Calculated properties

Crystal; Symmetry; Theory; Cl vacancy migration barrier along the lowest-energy path (HSE06) [eV]
elpasolite LaLiCs2Cl6; -; a search for hops corrected in HSE06 (with a learned potential, which alone relaxed some or all structures); 0.434
SnK4Cl6; R-3c, no. 167; a search for hops corrected in HSE06 (with a learned potential, which alone relaxed some or all structures); 0.128